DFT results

compound & space group & functional & result \\
\hline
orthorhombic KNaReH9 & Pnma & r2SCAN & G-modulus 13.6 GPa; tensile modulus 34.2 GPa; Poisson ratio (ν) 0.26; calculated density 3.45 g/cm³; hydrostatic bulk modulus 23.4 GPa; universal anisotropic index 0.08 \\
triclinic Na2LiMnCl6 & P1 & r2SCAN+U shifted to the HSE06 gap & zero-frequency electronic refractive index 1.83; optical permittivity ε_opt 3.36; index of refraction n for 589 nm light 1.84; optical birefringence (λ → ∞) 0.244; birefringence at 589 nm 0.564; direct absorption edge (α = 1 μm⁻¹) 1.95 eV \\